First-principles data

Formula & Symmetry & Case & Theory & Remark & Result \\
\hline
cubic RhNiCuGa intermetallic & F4̄3m & (110) slab, 6.1-Å-thick slab & HSE06 & doubtful: it includes the strain energy of another functional's geometry & surface energy 1.82 J/m2 \\
tetragonal RhIn₄ intermetallic & P4/mmm & - & PET-MAD-S 1.6 (machine-learned potential) & without LO-TO splitting & highest zone-center phonon 184 cm-1 \\
orthorhombic titanium zirconium cobalt silicide TiZrCoSi₂ & F222 & - & N12 & - & theoretical band gap 0.00 eV \\
RuCuZn2 & - & (110) film, about 8 Å thick, with Ni for the outermost Cu & PBEsol & - & mean distance to the nearest neighbour 2.502 Å; height between the outermost atoms 6.705 Å; distance from a replaced site to the nearest atom of the rest of the film 2.454 Å \\